Calculated properties

crystal; system; functional; remark; result
α-quartz SiO2(0001) bearing 9.7 nm⁻² geminal silanols, OH-to-F exchanged at 9.7 nm⁻²; one impact of a neutral 50 eV Ar atom, straight down the normal, aimed 1.19 Å off the F atom sitting 1.3 Å above the top and 1.39 Å off the Si atom at the top, slab at 0 K, depth measured downward from the host's highest atom, negative above; r2SCAN molecular dynamics; one trajectory, not a mean; "E_kin,proj(t = 0.8 fs) 50.01 eV; E_kin,proj(t = 5 fs) 49.88 eV; E_kin,proj(t = 9.2 fs) 48.74 eV; E_kin,proj(t = 13.5 fs) 43.26 eV; E_kin,proj(t = 18.2 fs) 36.25 eV; E_kin,proj(t = 23.2 fs) 34.76 eV"
restructured bare β-Si3N4(0001) surface; one impact of a neutral 25 eV He atom, normal incidence, impact parameters 1.78 Å to N (0.8 Å deep) and 0.46 Å to Si (1.9 Å deep), slab at 0 K, depth measured from the topmost host atom, positive inward; r2SCAN molecular dynamics; "the pseudopotentials make the closest collision's repulsion too low; one trajectory, not a mean"; "E_kin,proj(t = 0.4 fs) 24.97 eV; E_kin,proj(t = 2.2 fs) 24.81 eV; E_kin,proj(t = 4.1 fs) 24.09 eV; E_kin,proj(t = 6 fs) 21.91 eV; E_kin,proj(t = 8.4 fs) 9.45 eV; E_kin,proj(t = 8.9 fs) 7.62 eV"